Simulation summary

Calculations on ordered PbSe0.8Te0.2 (space group C2/m) (+1.5% uniaxial strain along [001]) with GFN1-xTB (tight binding) yield a lowest zone-center optical phonon frequency (negative if imaginary) of -60.62 cm-1.

Calculations on P4 Ru1 Si4 (space group P1) with MACE-MPA-0 (machine-learned potential) (remark: without LO-TO splitting) yield a highest Γ-point phonon frequency of 436 cm-1.

Calculations on the W-Rh compound WRh (space group Pmma) with HISS (remark: without LO-TO splitting) yield a highest Γ-point phonon frequency of 226 cm-1.

Calculations on the francium indium telluride FrInTe2 (space group P6_3/mmc) with DFT (LDA) yield a directionally averaged hole effective mass (harmonic mean) of 0.439 m₀, a modulus of rigidity (Hill average) of 13.22 GPa, an E_VRH of 34.90 GPa, an elastic stiffness coefficient c11 of 46.18 GPa and an elastic stiffness coefficient c12 of 25.40 GPa.

With DFT (LDA), we obtain for Cu2 S2 Si1 Te2 Zn1 (space group C2) (+0.75% biaxial strain in the (001) plane) a computed VBM–CBM gap of 0.60 eV.

Calculations on the Nb-V-W compound NbVW (space group I4mm) with DFT (r2SCAN) yield a volumetric mass density of 11.57 g/cm^3, a mean NN distance of 2.689 Å, an a of 3.140 Å, a lattice parameter c of 9.539 Å and an average distance from the Nb site to its 8 nearest neighbors of 2.772 Å.

Calculations on Ge1 O4 Ti1 (space group I-4m2) with GW (G0W0 from PBE) yield a computed VBM–CBM gap of 4.32 eV.

With hybrid DFT (HSE06), we obtain for BaCaZnP2 (space group Cmc21) a computed E_g^dir of 1.372 eV.

With DFT-PBEsol, we obtain for C2 La2 O1 S1 (space group Cm) (remark: doubtful: the cell and its end members may not have kept one structure) a ΔE_mix vs. C2/m LaCO and C2/m LaCS of 147.3 meV/atom.

With PET-OMat-S (machine-learned potential), we obtain for RbKS5 (space group Cm) a lowest zone-center optical phonon frequency (negative if imaginary) of 33.42 cm-1.

With DFT-PBEsol, we obtain for LaAsO4 (space group I41/amd) a lowest zone-center optical phonon frequency (negative if imaginary) of 84.56 cm-1, a lattice thermal conductivity (κ_xx + κ_yy + κ_zz)/3 at 300 K of 8.420 W/(m K), a phonon thermal conductivity κ_ph in the plane normal to c at 300 K of 7.367 W/(m K), a lattice thermal conductivity parallel to c (300 K) of 10.53 W/(m K) and a directionally averaged lattice thermal conductivity at 300 K without isotope scattering of 8.427 W/(m K).

Calculations on the V-Al-Zn compound V2AlZn5 (space group C222) with HSE12s yield a computed VBM–CBM gap of 0.00 eV.

With DFT-PBEsol, we obtain for Hg1 Mn3 S2 Te2 (space group R3m) (remark: not the ground state) a heat of formation of -0.12 eV atom⁻¹.

Calculations on the Ru-In compound RuIn3 (space group P4_2/mnm) (-1.2% biaxial strain in the (110) plane) with DFT (r2SCAN) yield a strain component in the direction normal to (110) of 0.848 %.

With GW (G0W0 from r2SCAN), we obtain for ordered Rb3Au2Br0.5Cl0.5 (space group I4/mmm) (on the lattice of Cs6Au4BrCl) a computed VBM–CBM gap of 2.62 eV.

Calculations on cesium bromide (space group P6_3/mmc) with DFT-PBEsol yield a highest zone-center phonon frequency of the computed cell of 86.49 cm-1.

With SevenNet-l3i5 (machine-learned potential), we obtain for Ba2 Cr2 F2 O1 Se2 (space group I4/mmm) (remark: not the ground state) a cell volume per atom of 20.3 Å³/atom.

Calculations on the copper magnesium chloride Cu2MgCl4 (space group P-42m) with PBEsol0 yield a computed VBM–CBM gap of 4.08 eV.

Calculations on the Hf-Nb compound HfNb3 (space group Fm-3m) with vdW-DF-cx yield a mean density of states in a window of roughly ±0.2 eV centred on E_F of 1.625 states/eV per atom and an average v_F of 4.600 10⁵ m/s.

With r2SCAN+rVV10+SOC, we obtain for SrYScTe4 (space group P2/m) (+2.4% biaxial strain in the (001) plane) a computed E_g^dir of 0.824 eV.

Calculations on the manganese palladium oxide MnPdO4 (space group P-1) with r2SCAN+rVV10 yield a net magnetization of 0.00 μB/atom.

With DFT-PBEsol, we obtain for the Ag-Ru-Au compound AgRuAu2 (space group I-4m2) a cell volume per atom of 16.1 Å³/atom.

With hybrid DFT (HSE06), we obtain for BaMgGa3 (space group F222) a cell volume per atom of 23.9 Å³/atom.

Calculations on N2 Na2 Si1 (space group C2/m) (on the lattice of Na2CN2) with hybrid DFT (HSE06) yield a computed VBM–CBM gap of 2.35 eV.

Calculations on Cd2 N4 P1 Tl1 (space group Pmn2_1) with hybrid DFT (HSE06) yield a computed VBM–CBM gap of 0.88 eV.

With hybrid DFT (HSE06), we obtain for the barium lead vanadium oxide BaPb2V6O18 (space group C2) a volumetric mass density of 4.576 g/cm^3, a mean NN distance of 1.768 Å, an a of 8.332 Å, a lattice parameter b of 12.71 Å, a lattice parameter c of 7.851 Å and a cell angle beta (conventional cell) of 90.44 deg.

Calculations on GaAlB2N4 (space group R3m) with DFT-PBEsol yield an elastic stiffness coefficient c13 of 108.0 GPa, an elastic stiffness coefficient c33 of 678.2 GPa, an elastic stiffness coefficient c44 of 114.8 GPa, a ν_VRH of 0.272, a Vickers hardness predicted by an empirical model of 20.45 GPa and a longitudinal sound velocity v_l (polycrystalline) of 9.996 km/s.

With DFT-PBEsol, we obtain for orthorhombic zirconium molybdate a computed VBM–CBM gap of 3.13 eV.

Calculations on the Rh-Pt-Al compound Rh3PtAl4 (space group Pmmm) (at 1.5 GPa) with hybrid DFT (HSE06) yield a mean density of states in a window of roughly ±0.2 eV centred on E_F of 0.177 states/eV per atom.

Calculations on CdAu2Al (space group P4/mmm) with r2SCAN+SOC yield a cell volume per atom of 17.3 Å³/atom.

Calculations on aluminum telluride (space group I4_1md) with WC yield a heat of formation of -0.37 eV atom⁻¹. Experimentally, Al2Te3 (phase not stated) has a formation enthalpy of -78 kcal/mol (298 K, combustion microbomb calorimetry).

Calculations on Al3 Sb1 Te2 (space group Immm) with OFR2 yield a mean density of states in a window of roughly ±0.2 eV centred on E_F of 0.288 states/eV per atom.